Calculated properties

Task: estimate the DFT-HSE06 result for the hexagonal RhZrAs(101̄0) surface [P6̄2m] (5.7-Å-thick slab) (remark: doubtful: it includes the strain energy of another functional's geometry).
Answer: surface formation energy 2.09 J m-2

Task: estimate the PET-OMAD-S (machine-learned potential) result for the (100) surface of CdSbP [C2] (4.4 Å film).
Answer: surface formation energy 0.44 J m-2

Task: estimate the DFT-r2SCAN result for the tetragonal Ga₂AuPd₂(100) surface [P4/mbm] (3.6-Å-thick slab).
Answer: surface formation energy 1.24 J m-2

Q: What does HISS give for the rhombohedral ordered W₀.₆₂₅Mo₀.₃₇₅(101̄0) surface [R32] (6.1-Å-thick slab) (remark: doubtful: it includes the strain energy of another functional's geometry)?
A: The surface formation energy is 4.04 J m-2.

Q: What does r²SCAN+D3(BJ)-ATM give for the hexagonal InTi₄MgN₂(112̄0) surface [P6̄m2] (7.6-Å-thick slab) (remark: doubtful: it includes the strain energy of another functional's geometry)?
A: The surface formation energy is 2.18 J m-2.

Q: What does DFT-PBEsol give for the L10 RhV(110) surface (9.5-Å-thick slab)?
A: The surface formation energy is 2.89 J m-2.

Task: estimate the DFT-HSE06 result for the (001) surface of Y2Pt [Pnma] (17.4 Å film) (remark: doubtful: it includes the strain energy of another functional's geometry).
Answer: surface formation energy 1.01 J m-2

Task: estimate the DFT-PBEsol result for the tetragonal Al₃CuNi₄(110) surface [P4/mmm] (6.1-Å-thick slab).
Answer: surface formation energy 1.84 J m-2

Task: estimate the DFT (LDA) result for the (001) surface of CeO [Fm-3m] (12.3 Å film) (remark: doubtful: it includes the strain energy of another functional's geometry).
Answer: surface formation energy 1.45 J m-2

Q: What does PBEsol+U give for the triclinic magnesium titanium trioxide(100) surface [P1̄] (10.0-Å-thick slab) (remark: doubtful: it includes the strain energy of another functional's geometry)?
A: The surface formation energy is 0.92 J m-2.

Q: What does DFT-PBEsol give for the orthorhombic Mo₂WVSi₈(010) surface [Cmm2] (7.8-Å-thick slab)?
A: The surface formation energy is 2.58 J m-2.

Q: What does r²SCAN+rVV10 give for the orthorhombic NiCa₂(100) surface [Cmcm] (8.3-Å-thick slab) (remark: doubtful: it includes the strain energy of another functional's geometry)?
A: The surface formation energy is 0.80 J m-2.

Q: What does DFT-r2SCAN give for the (010) surface of TiCu2 [Cmcm] (4.5 Å film) (remark: doubtful: it includes the strain energy of another functional's geometry)?
A: The surface formation energy is 1.71 J m-2.

Q: What does DFT-r2SCAN give for the tetragonal AlHfC₂(110) surface [P4/mmm] (6.8-Å-thick slab)?
A: The surface formation energy is 1.37 J m-2.

Q: What does mBEEF give for the rhombohedral ordered Ga₀.₇₅Al₀.₂₅P₀.₇₅Sb₀.₂₅(112̄0) surface [R3m] (9.9-Å-thick slab) (remark: doubtful: it includes the strain energy of another functional's geometry)?
A: The surface formation energy is 0.64 J m-2.

Q: What does DFT (LDA) give for the trigonal Sn₄AgAuPd₂(101̄0) surface [P3̄m1] (10.8-Å-thick slab) (remark: doubtful: it includes the strain energy of another functional's geometry)?
A: The surface formation energy is 1.08 J m-2.

Q: What does DFT-PBEsol give for the (110) surface of MnIrCoAl [F-43m] (10.3 Å film)?
A: The surface formation energy is 2.54 J m-2.

Task: estimate the DFT-HSE06 result for the hexagonal MnTaGe(101̄0) surface [P6̄2m] (22.2-Å-thick slab) (remark: doubtful: it includes the strain energy of another functional's geometry).
Answer: surface formation energy 2.34 J m-2

Q: What does HSEsol give for the (10-10) surface of MnFeSi [P-62m] (5.5 Å film) (remark: doubtful: it includes the strain energy of another functional's geometry)?
A: The surface formation energy is 2.17 J m-2.

Q: What does DFT-PBEsol give for the (110) surface of Ca2Ru3O8 [C2/m] (5.0 Å film)?
A: The surface formation energy is 1.05 J m-2.

Q: What does DFT-PBEsol give for the tetragonal BiMgCa(100) surface [I4/mmm] (9.0-Å-thick slab)?
A: The surface formation energy is 0.78 J m-2.

Q: What does r²SCAN+SOC give for the hexagonal AuV₄AsN₂(112̄0) surface [P6̄m2] (7.5-Å-thick slab) (remark: doubtful: it includes the strain energy of another functional's geometry)?
A: The surface formation energy is 1.78 J m-2.

Task: estimate the DFT-PBEsol result for the tetragonal hafnium monosulfide(110) surface [I4₁md] (11.9-Å-thick slab).
Answer: surface formation energy 1.85 J m-2

Task: estimate the r²SCAN+SOC result for the monoclinic Al₂GaP₂Sb(010) surface [Cm] (8.0-Å-thick slab).
Answer: surface formation energy 0.76 J m-2

Q: What does PET-MAD-S 1.6 (machine-learned potential) give for the tetragonal W₅As₄(110) surface [I4/m] (20.3-Å-thick slab)?
A: The surface formation energy is 1.13 J m-2.

Q: What does DFT-HSE06 give for the (010) surface of SnSeTe [Pnma] (8.1 Å film) (remark: doubtful: it includes the strain energy of another functional's geometry)?
A: The surface formation energy is 0.16 J m-2.

Task: estimate the PET-MAD-S 1.6 (machine-learned potential) result for the monoclinic AlAu₈Pd₂(100) surface [C2/m] (6.9-Å-thick slab) (remark: doubtful).
Answer: surface formation energy 1.22 J m-2

Q: What does DFT-PBEsol give for the tetragonal BiY₄Te₃(100) surface [I4/mmm] (15.3-Å-thick slab)?
A: The surface formation energy is 0.45 J m-2.

Task: estimate the DFT-PBEsol result for the orthorhombic Hf₃MgN(110) surface [Cmcm] (12.5-Å-thick slab).
Answer: surface formation energy 2.26 J m-2

Task: estimate the DFT-PBEsol result for the (010) surface of BaAgSbSe3 [P21/m] (6.3 Å film).
Answer: surface formation energy 0.51 J m-2

Task: estimate the r²SCAN+D3(BJ)-ATM result for the trigonal RhCsSe₂(112̄0) surface [P3̄m1] (11.6-Å-thick slab).
Answer: surface formation energy 0.58 J m-2

Task: estimate the vdW-DF-cx result for the (110) surface of AuAgCuIn3 [C2/m] (14.1 Å film) (remark: doubtful: it includes the strain energy of another functional's geometry).
Answer: surface formation energy 0.94 J m-2